Calculated properties

crystal; space group; system; theory; remark; result
Y4N3F3; C2; -; PBE; -; atomic volume 16.2 Å3/atom
zirconium(IV) telluride; -; sheet, +3% biaxial strain in its plane; LDA; doubtful; electronic density of states near the Fermi level (within about 0.2 eV) 0.289 states/eV per atom